Calculated properties

hexagonal AuRhO₂ (gold rhodium oxide) [P6₃/mmc] by r2SCAN -> hole effective mass (harmonic mean over directions) 4.179 m₀
trigonal Cs₂AgIrCl₆ (cesium silver iridium chloride) [P-3m1] by HISS -> calculated direct gap Eg,dir 4.278 eV